Simulation summary

Task: estimate the r²SCAN+U result for MgFeTiO4 [P41].
Answer: conduction-band density-of-states effective mass 4.1 m_0, conduction-band effective DOS at 300 K 2.1e+20 cm⁻³, splitting between the lowest CB and the next like-spin CB 0.00 eV, effective mass of a hole (m*h) 50 m_0, valence band DOS mass 19 m_0 and effective density of states in the valence band at 300 K 2.1e+21 cm⁻³

Task: estimate the r²SCAN result for O3YZr [C2].
Answer: conduction-band density-of-states effective mass 3.2 m_0, conduction-band effective DOS at 300 K 1.5e+20 cm⁻³, energy separation to the next conduction band 0.17 eV, effective mass of a hole (m*h) 12 m_0, valence band DOS mass 9.5 m_0 and effective density of states in the valence band at 300 K 7.4e+20 cm⁻³

Q: What does r²SCAN give for Zn3MnS4 [P3m1]?
A: The conduction-band density-of-states effective mass is 4.2 m_0, the conduction-band effective DOS at 300 K is 2.2e+20 cm⁻³, the splitting between the lowest CB and the next like-spin CB is 0.00 eV, the effective mass of a hole (m*h) is 6.6 m_0, the valence band DOS mass is 7.3 m_0 and the effective density of states in the valence band at 300 K is 4.9e+20 cm⁻³.

Q: What does r²SCAN give for Er2MgS4 [Fd-3m]?
A: The conduction-band density-of-states effective mass is 0.45 m_0, the conduction-band effective DOS at 300 K is 7.6e+18 cm⁻³, the energy separation to the next conduction band is 0.41 eV, the effective mass of a hole (m*h) is 1.2 m_0, the valence band DOS mass is 2.8 m_0 and the effective density of states in the valence band at 300 K is 1.2e+20 cm⁻³.

Q: What does r²SCAN+rVV10 give for Br2Cs6H3I [C2/m]?
A: The conduction-band density-of-states effective mass is 0.54 m_0, the conduction-band effective DOS at 300 K is 9.8e+18 cm⁻³, the energy separation to the next conduction band is 0.34 eV, the effective mass of a hole (m*h) is 13 m_0, the valence band DOS mass is 12 m_0 and the effective density of states in the valence band at 300 K is 1e+21 cm⁻³.

Task: estimate the r²SCAN+U result for CMnNa2O7P [P2_1/m].
Answer: conduction-band density-of-states effective mass 3.1 m_0, conduction-band effective DOS at 300 K 1.4e+20 cm⁻³, splitting between the lowest CB and the next like-spin CB 0.19 eV, separation between the spin-up and spin-down conduction band minima 2.49 eV, effective mass of a hole (m*h) 4.2 m_0 and valence band DOS mass 5.9 m_0

Q: What does r²SCAN+rVV10 give for MgZnTe2 [I-42d]?
A: The conduction-band density-of-states effective mass is 0.16 m_0, the conduction-band effective DOS at 300 K is 1.7e+18 cm⁻³, the energy separation to the next conduction band is 0.28 eV, the effective mass of a hole (m*h) is 0.69 m_0, the valence band DOS mass is 1.7 m_0 and the effective density of states in the valence band at 300 K is 5.5e+19 cm⁻³.

Task: estimate the r²SCAN result for O5PPuRb [C2/c].
Answer: conduction-band density-of-states effective mass 8.6 m_0, conduction-band effective DOS at 300 K 6.4e+20 cm⁻³, splitting between the lowest CB and the next like-spin CB 0.16 eV, separation between the spin-up and spin-down conduction band minima 1.39 eV, effective mass of a hole (m*h) 6.8 m_0 and valence band DOS mass 10 m_0

Task: estimate the r²SCAN+rVV10 result for Br5Ca2Cs [Immm].
Answer: conduction-band density-of-states effective mass 0.75 m_0, conduction-band effective DOS at 300 K 1.6e+19 cm⁻³, energy separation to the next conduction band 0.45 eV, effective mass of a hole (m*h) 6.5 m_0, valence band DOS mass 8.5 m_0 and effective density of states in the valence band at 300 K 6.3e+20 cm⁻³

Q: What does r²SCAN+rVV10 give for C10H10Cl2CoN2O2 [C2/c]?
A: The conduction-band density-of-states effective mass is 5.9 m_0, the conduction-band effective DOS at 300 K is 3.6e+20 cm⁻³, the splitting between the lowest CB and the next like-spin CB is 0.00 eV, the separation between the spin-up and spin-down conduction band minima is 0.57 eV, the effective mass of a hole (m*h) is 13 m_0 and the valence band DOS mass is 8.6 m_0.

Q: What does r²SCAN+rVV10 give for BiCl6Li2Tl [R-3]?
A: The conduction-band density-of-states effective mass is 1.0 m_0, the conduction-band effective DOS at 300 K is 2.6e+19 cm⁻³, the energy separation to the next conduction band is 0.23 eV, the effective mass of a hole (m*h) is 0.86 m_0, the valence band DOS mass is 0.82 m_0 and the effective density of states in the valence band at 300 K is 1.9e+19 cm⁻³.

Task: estimate the r²SCAN+rVV10 result for Cs3Tb2Te6Y [C2/m].
Answer: conduction-band density-of-states effective mass 1.2 m_0, conduction-band effective DOS at 300 K 3.3e+19 cm⁻³, energy separation to the next conduction band 0.28 eV, effective mass of a hole (m*h) 0.53 m_0, valence band DOS mass 1.1 m_0 and effective density of states in the valence band at 300 K 2.9e+19 cm⁻³

Task: estimate the r²SCAN+rVV10 result for Cl2Cs2F4Tc [C2/m].
Answer: conduction-band density-of-states effective mass 32 m_0, conduction-band effective DOS at 300 K 4.6e+21 cm⁻³, splitting between the lowest CB and the next like-spin CB 0.00 eV, valence band DOS mass 28 m_0, effective density of states in the valence band at 300 K 3.7e+21 cm⁻³ and spacing between the uppermost valence band and the next one of like spin 0.13 eV

Q: What does r²SCAN+rVV10 give for K2PmDySe4 [P2/m]?
A: The conduction-band density-of-states effective mass is 1.0 m_0, the conduction-band effective DOS at 300 K is 2.6e+19 cm⁻³, the energy separation to the next conduction band is 0.02 eV, the effective mass of a hole (m*h) is 0.72 m_0, the valence band DOS mass is 1.3 m_0 and the effective density of states in the valence band at 300 K is 3.8e+19 cm⁻³.

Q: What does r²SCAN give for In2GeS4 [C2/m]?
A: The conduction-band density-of-states effective mass is 0.58 m_0, the conduction-band effective DOS at 300 K is 1.1e+19 cm⁻³, the energy separation to the next conduction band is 0.94 eV, the effective mass of a hole (m*h) is 0.44 m_0, the valence band DOS mass is 1.3 m_0 and the effective density of states in the valence band at 300 K is 3.9e+19 cm⁻³.

Task: estimate the r²SCAN+rVV10 result for Rb3LaBi2S6 [C2/m].
Answer: conduction-band density-of-states effective mass 1.2 m_0, conduction-band effective DOS at 300 K 3.2e+19 cm⁻³, energy separation to the next conduction band 0.79 eV, effective mass of a hole (m*h) 1.9 m_0, valence band DOS mass 4.1 m_0 and effective density of states in the valence band at 300 K 2.1e+20 cm⁻³

Task: estimate the r²SCAN result for Cu9Na6O32P8 [P-1].
Answer: conduction-band density-of-states effective mass 11 m_0, conduction-band effective DOS at 300 K 9.6e+20 cm⁻³, splitting between the lowest CB and the next like-spin CB 0.08 eV, separation between the spin-up and spin-down conduction band minima 0.07 eV, effective mass of a hole (m*h) 4.1 m_0 and valence band DOS mass 2.4 m_0

Task: estimate the r²SCAN+U result for Cl9LiTl3V2 [C2/m].
Answer: conduction-band density-of-states effective mass 12 m_0, conduction-band effective DOS at 300 K 1e+21 cm⁻³, splitting between the lowest CB and the next like-spin CB 1.93 eV, effective mass of a hole (m*h) 28 m_0, valence band DOS mass 9.7 m_0 and effective density of states in the valence band at 300 K 7.6e+20 cm⁻³

Q: What does r²SCAN+rVV10 give for RbCrP2Se2S5 [C2]?
A: The conduction-band density-of-states effective mass is 6.2 m_0, the conduction-band effective DOS at 300 K is 3.9e+20 cm⁻³, the splitting between the lowest CB and the next like-spin CB is 0.04 eV, the effective mass of a hole (m*h) is 4.2 m_0, the valence band DOS mass is 4.4 m_0 and the effective density of states in the valence band at 300 K is 2.3e+20 cm⁻³.

Q: What does r²SCAN+rVV10 give for Cl6KNpPu [P-31c]?
A: The conduction-band density-of-states effective mass is 11 m_0, the conduction-band effective DOS at 300 K is 9.2e+20 cm⁻³, the splitting between the lowest CB and the next like-spin CB is 0.00 eV, the separation between the spin-up and spin-down conduction band minima is 0.88 eV, the effective mass of a hole (m*h) is 47 m_0 and the valence band DOS mass is 11 m_0.

Task: estimate the r²SCAN result for Li2CuInF8 [Cmmm].
Answer: conduction-band density-of-states effective mass 27 m_0, conduction-band effective DOS at 300 K 3.6e+21 cm⁻³, splitting between the lowest CB and the next like-spin CB 0.51 eV, effective mass of a hole (m*h) 10 m_0, valence band DOS mass 17 m_0 and effective density of states in the valence band at 300 K 1.7e+21 cm⁻³

Task: estimate the r²SCAN result for LuO9Ta3 [P2_1/m].
Answer: conduction-band density-of-states effective mass 1.5 m_0, conduction-band effective DOS at 300 K 4.5e+19 cm⁻³, energy separation to the next conduction band 0.11 eV, effective mass of a hole (m*h) 2.7 m_0, valence band DOS mass 6.2 m_0 and effective density of states in the valence band at 300 K 3.9e+20 cm⁻³

Q: What does r²SCAN+rVV10 give for K2Cu(C2O4)2·4H2O [P2_1/c]?
A: The conduction-band density-of-states effective mass is 22 m_0, the conduction-band effective DOS at 300 K is 2.6e+21 cm⁻³, the splitting between the lowest CB and the next like-spin CB is 0.00 eV, the separation between the spin-up and spin-down conduction band minima is 1.10 eV, the valence band DOS mass is 18 m_0 and the effective density of states in the valence band at 300 K is 1.9e+21 cm⁻³.

Task: estimate the r²SCAN result for Li3Tl3PtO8 [R-3m].
Answer: conduction-band density-of-states effective mass 0.57 m_0, conduction-band effective DOS at 300 K 1.1e+19 cm⁻³, energy separation to the next conduction band 1.86 eV, effective mass of a hole (m*h) 3.8 m_0, valence band DOS mass 5.4 m_0 and effective density of states in the valence band at 300 K 3.1e+20 cm⁻³